Computed values

Formula & System & Theory & Remark & Result \\
\hline
electron-induced heterolytic cleavage NbCl$_{4}$(NCO) → NbCl$_{3}$(NCO)⁺ + Cl⁻ in the gas phase & - & CCSD(T)//ωB97X-D3(BJ) & not checked against measurements; some of this molecule's thresholds have a large triples correction & thermodynamic threshold energy at 0 K 6.98 eV \\
an As vacancy with added H near the interface of Al2O3 on cation-terminated In0.5Ga0.5As(001) & 7.9 Å into the In0.5Ga0.5As from interface 1, the upper cation-terminated (001) face of In0.5Ga0.5As against Al2O3 & HSE06 hybrid DFT & one site in one model & net spin magnetic moment in charge state 0 0.00 μB; d$_{min}$ of the H atom (bond to Ga, q = 0) 1.571 Å; IAO-based partial atomic charge on H at total charge 0 -0.13 e \\
a shorted capacitor of polar (Pca21) Hf0.5Zr0.5O2 (001) between Ti-ended TiN(111) electrodes & 8 cation planes thick, ordered alloy, rock-salt TiN strained to fit the film, abrupt single-domain model, polarization counted from cubic fluorite, polarized from bottom to top, with one O vacancy between cation planes 2 and 3 from the bottom, on a site that is fourfold in the bulk, one per 79 Å², neutral cell & PBEsol with a finer k-mesh on r2SCAN+rVV10 geometries & not checked against measurements; the film became distorted at an interface & E$_{f}$(vacancy) (vs. O$_{2}$ at 0 K, uncorrected) 6.09 eV \\
gas-phase reaction Hf(NCO)(OMe)3 → Hf(OMe)3 + NCO & - & a collision-limit estimate on CCSD(T)//PBE0-D3(BJ) & not checked against measurements & log10 of the upper limit to the high-pressure-limit rate constant (s⁻¹) at 200 °C -38.8; log10 of the upper limit to the high-pressure-limit rate constant (s⁻¹) at 300 °C -28.6; log10 of the upper limit to the high-pressure-limit rate constant (s⁻¹) at 400 °C -21.4 \\